Computed values

GaN(10-10) fully covered with Ga–NH2 and N–H groups (one adsorbate per top-layer Ga or N), band of the Hf-N stretch of NH bonded to Ga and Hf (mixed with the Ga-N stretch of NH bonded to Ga and Hf; one mode per cell) at the reacting site after the step N-H* + HfCl4 → N-HfCl3* + HCl, slab model with a cell area of 1.0 nm²; PBEsol (remark: the product may have lower forms); mean bond length ⟨r⟩ of the stretching bonds 1.948 Å
β-Si3N4(0001) with 6.0 NH2 and 6.0 NH per nm², band of the symmetric N-H stretch of weakly hydrogen-bonded NH2 bonded to Hf and Si (2 modes per cell) at the reacting site after the step N-H* + N-HfCl3* → (N)2HfCl2* + HCl (earlier: HfCl4 binds at N-H and loses Cl as HCl), 1.5 nm² cell; rev-vdW-DF2 (remark: the product may have lower forms); mean bond length ⟨r⟩ of the stretching bonds 1.030 Å